formula  space group  observed  functional  computed band-gap energy [eV]
hexagonal SnCdS2  P63mc, No. 186  -  r²SCAN+rVV10  1.03
tetragonal indium phosphate  I-4, No. 82  InPO4 (orthorhombic, Cmcm): band gap = 4.5 eV  B1WC  5.24